Computed values

Task: estimate the DFT (r2SCAN) result for the 14 O atoms (those within 4 Å of the defect) at an O vacancy holding one H (charge -1; as H on metal; the missing O was bonded to 2 In, 1 Ga and 1 Zn; nearest metals In at 1.7 Å, Ga at 1.8 Å, Zn at 2.3 Å, In at 2.5 Å and Zn at 3.8 Å) in amorphous In-Ga-Zn oxide (In:Ga:Zn = 4:1:1) (remark: not checked against measurements; a learned potential made the glass; metals trap two of the electrons, and in HSE06 such forms are almost never as stable as charge +1; without the cell's charged background, about 0.2 eV higher per unit of positive charge).
Answer: mean initial-state O 1s binding-energy shift (relative to the same atoms without the defect) 0.01 eV

Task: estimate the hybrid DFT (HSE06) result for O interstitial near the m-HfO₂(001)/a-SiO₂ interface (5.5 Å into the amorphous SiO2 from interface 1, bonded to 1 O at charge +2, bonded to 2 Si at charge -2, Fermi level at the VBM of monoclinic HfO2, against O2 molecules) (remark: one site in one model; includes a wider rearrangement of the stack; its depth differs with its charge; not checked against measurements).
Answer: formation energy (charge -1) 4.59 eV

Task: estimate the r2SCAN on HSE06 geometries result for a substitutional Hg impurity at the Si site in α-quartz SiO₂ (space group P3₂21, #154) (charge +1, spin 3/2, about C1 symmetry, nucleus: Si with 4 O at 1.59 to 1.69 Å, 3.96 Å from the atom with the most spin) (remark: a lower, rearranged state exists; the ground state is unsure).
Answer: net spin on the atom (in its Voronoi cell) -0.011 electrons

Task: estimate the r2SCAN+rVV10 result for a shorted capacitor of wurtzite Al0.67Sc0.33N (0001) between Mo(110) electrodes (8 cation planes thick, ordered alloy with zigzag chains of the rarer cation, bcc Mo strained to fit the film, single domain, with Mg in place of all the outermost cations at its top interface, polarized away from the top interface, planes counted from the interface that the polarization points away from) (remark: not checked against measurements).
Answer: out-of-plane polar cation-anion offset in cation plane 7 0.49 Å and out-of-plane polar cation-anion offset in cation plane 8 0.52 Å

Q: What does ωB97M-V/SMD//B3LYP-D4 with no outer waters give for [Pb(C₃H₂O₄)(OH)(H₂O)₂]⁻ dissolved in water (distorted seesaw, singlet, ligand bound by 1 carboxyl O; ligand, in any protonation state: malonate)?
A: The HOMO energy is -9.527 eV, the LUMO energy (may be a diffuse state) is 0.823 eV, the continuum solvation energy is -360.6 kJ/mol and the dipole moment (about the center of mass) is 21.94 D.

Task: estimate the r2SCAN-D4//ωB97X-D3(BJ) result for Ru(NH₂)F₄ + NH₃ → Ru(NH₂)₂F₃ + HF (gas-phase protonolysis) (remark: the same calculation in ωB97M-V missed its lab check on activation energies).
Answer: activation enthalpy at 298 K (from separated reactants, doublet path) -45.2 kJ/mol

Q: What does LAK on r2SCAN geometries give for Ta-doped MgZnO₂ (Pmc2₁), 6.25% Ta_Mg, 1.3×10²¹ cm⁻³ (ordered alloy, periodic array of neutral dopants, at the undoped r2SCAN lattice, site symmetry 1, no spin-orbit coupling) (remark: not checked against measurements; another form is close in energy, and other methods may prefer it; one dopant per cell can't show mixed charge states)?
A: The number of free electrons per dopant is 1.

Task: estimate the DFT (r2SCAN) result for N on C's site next to S on C's site in C (space group Fd-3m) (charge +1) (remark: such values missed their lab check; one k-point can split like atoms by about 0.3 eV).
Answer: initial-state C 1s binding-energy shift from the perfect crystal (mean over 3 atoms 3.4 Å from the defect's centre) 0.89 eV

Q: What does r2SCAN + Kubo-Greenwood on PBEsol geometries give for a random distribution of In on the Al sublattice of CuAl₂ (space group I4/mcm, #140) (6.2 per 100 lattice sites, or 9% of the Al sites, atoms at rest, averaged over directions) (remark: the extrapolation to zero broadening is over 20% unsure; may be somewhat high, as the method gives the perfect crystal a resistivity too)?
A: The residual resistivity is 3.2 μΩ cm and the residual resistivity per defect concentration is 0.52 μΩ cm per % of sites.

Task: estimate the r2SCAN ΔSCF on HSE06 geometries result for an N atom (bonded to 1 H at 1.01 Å and 3 Ga at 1.95 to 1.96 Å; bonded to the added H; 6.2 Å into the GaN from the interface at the N face (000-1) of GaN) at interstitial H (charge +1; 5.2 Å into the GaN from the interface at the N face (000-1) of GaN) in a stack of GaN capped with Si₃N₄ on its polar surfaces (remark: atoms' shifts narrowly missed their lab check; one small model of the interface).
Answer: core-level N 1s binding-energy shift (relative to the same atom without the defect) 1.27 eV

Q: What does DFT (r2SCAN) give for a substitutional Ti impurity at the Al site neighboring an Al vacancy in B3 AlAs (in the lowest form on its migration path) (remark: not checked against measurements)?
A: The lowest principal value of the elastic dipole (positive if it expands the crystal) (charge -2, Fermi level at the valence band top) is -4.3 eV, the middle principal value of the elastic dipole (positive if it expands the crystal) (charge -2, Fermi level at the valence band top) is -2.7 eV and the highest principal value of the elastic dipole (positive if it expands the crystal) (charge -2, Fermi level at the valence band top) is -1.5 eV.

Q: What does HSE06+D3(BJ) give for an O dangling bond (backed by three Hf) with Cl in place of the O near the interface of amorphous HfO2 on monolayer WS2 (1.5 Å into the amorphous HfO2 from interface 2) (remark: one site in one model)?
A: The net spin moment (charge state 0) is 0.00 μB, the length of the Cl atom's shortest bond, to Hf (charge state 0) is 2.577 Å and the intrinsic atomic orbital (IAO) charge of the Cl atom (charge state 0) is -0.32 e.

Q: What does HISS give for antisite B on the N sublattice in hexagonal BN (net spin 1 μB at charge +1 and 0 μB at charge 0)?
A: The mass-weighted displacement ΔQ between the charge states (+1/0) is 9.56 amu^½ Å and the largest displacement of an atom between the charge states (+1/0) is 1.05 Å.

Q: What does DFT (r2SCAN) give for Sn-doped cubic BN (F-43m) with 1.56% of the B sites substituted (1.3×10²¹ cm⁻³) (periodic array of neutral dopants, at the undoped r2SCAN lattice, no spin-orbit coupling) (remark: not checked against measurements)?
A: The number of free electrons per dopant is 1.

Task: estimate the r2SCAN on HSE06 geometries result for a substitutional Cd dopant in diamond-cubic Ge (space group Fd-3m, #227) (at the measured lattice, charge -1, spin 1/2, about Cs symmetry, nucleus: Ge with 3 Ge at 2.42 to 2.43 Å and 1 Cd at 2.51 Å, 4.15 Å from the atom with the most spin) (remark: probably depends on the cell's size; sensitive to the k-mesh; rough, as it's sensitive to the k-mesh; the isotropic part lacks core polarization).
Answer: isotropic ⁷³Ge hyperfine coupling a 2.29 MHz and axial ⁷³Ge hyperfine coupling b (A∥ = a + 2b) -0.28 MHz

Q: What does r2SCAN on HSE06 geometries give for a substitutional Pd impurity at the Si site in β-Si₃N₄ (charge 0, spin 1, about C1 symmetry, nucleus: N with 2 Si at 1.72 to 1.73 Å and 1 Pd at 1.98 Å, 1.98 Å from the atom with the most spin) (remark: the ground state is unsure)?
A: The net spin on the atom (in its Voronoi cell) is 0.146 electrons.